DFT results

[HISS + transition-state theory with r²SCAN prefactors] interstitial H in amorphous InGaZnO4 of low density (5.24 g/cm³), 168-atom sample no. 7 (remark: a learned potential made the glass; the activation energy is too high, to judge by measurements): activation energy of the defect's diffusivity at charge +1, 100 to 400 °C = 1.50 eV, log10 of the diffusion pre-exponential factor D_0 in cm²/s, charge state +1, 100 to 400 °C = -0.3